| Compound | Space group | Method | Crystallographic density Dx [g cm⁻³] | Energy relative to the most stable decomposition products [meV atom⁻¹] | E_coh [eV/atom] |
|---|---|---|---|---|---|
| Ba3 O6 Te1 | P-1 | r2SCAN | 6.31 | 8 | 5.03 |